With HSE06, we obtain for a Mg-for-Al substitution complexed with a Mg-for-Al substitution in alpha-Al2O3 (space group R-3c) (charge -1, spin 1/2, about C1 symmetry, nucleus: O with 2 Al at 1.83 to 1.95 Å and 2 Mg at 2.02 to 2.29 Å, with the most spin) a ¹⁷O HFC principal value Aii (lowest in magnitude) of 71.2 MHz, an intermediate-magnitude principal value of the ¹⁷O hyperfine tensor of 71.9 MHz, a ¹⁷O HFC principal value Aii (greatest in magnitude) of -275 MHz and an A_iso^core(¹⁷O) of 96.3 MHz.